Computed values

Formula; Method; Remark; Result
B12Co53Fe27Si8 glass; r²SCAN; a learned potential made the glass; "harmonic heat capacity (100 K) 0.235 J/(g K); harmonic heat capacity (150 K) 0.331 J/(g K); harmonic heat capacity (200 K) 0.386 J/(g K); harmonic heat capacity (250 K) 0.419 J/(g K); harmonic heat capacity (300 K) 0.440 J/(g K); harmonic heat capacity (400 K) 0.464 J/(g K)"
amorphous La0.48Hf0.44Zr0.08O1.76; r2SCAN+rVV10; a learned potential made the glass; "harmonic heat capacity (500 K) 0.349 J/(g K); harmonic heat capacity (600 K) 0.359 J/(g K)"
amorphous Zn64Ge30In6 oxide; r2SCAN+rVV10; a learned potential made the glass; "harmonic heat capacity (100 K) 0.224 J/(g K); harmonic heat capacity (150 K) 0.319 J/(g K); harmonic heat capacity (200 K) 0.391 J/(g K); harmonic heat capacity (250 K) 0.445 J/(g K); harmonic heat capacity (300 K) 0.485 J/(g K); harmonic heat capacity (400 K) 0.536 J/(g K)"
amorphous Zr0.67Ti0.21Hf0.12O2; r2SCAN+rVV10; a learned potential made the glass; "harmonic heat capacity (500 K) 0.535 J/(g K); harmonic heat capacity (600 K) 0.553 J/(g K)"
amorphous LaHfOxNy (La:Hf = 54:46, O:N = 67:33); r2SCAN+rVV10; a learned potential made the glass; "harmonic heat capacity (500 K) 0.317 J/(g K); harmonic heat capacity (600 K) 0.325 J/(g K)"
amorphous Ge24Si36Te40; r2SCAN+rVV10; a learned potential made the glass; "harmonic heat capacity (500 K) 0.306 J/(g K); harmonic heat capacity (600 K) 0.309 J/(g K)"
B14Cu1Fe79Nb2Si4 glass; r²SCAN; a learned potential made the glass; "harmonic heat capacity (500 K) 0.482 J/(g K); harmonic heat capacity (600 K) 0.490 J/(g K)"
amorphous Si0.9Ba0.1O1.9; r2SCAN+rVV10; a learned potential made the glass; "harmonic heat capacity (100 K) 0.243 J/(g K); harmonic heat capacity (150 K) 0.367 J/(g K); harmonic heat capacity (200 K) 0.472 J/(g K); harmonic heat capacity (250 K) 0.559 J/(g K); harmonic heat capacity (300 K) 0.633 J/(g K); harmonic heat capacity (400 K) 0.746 J/(g K)"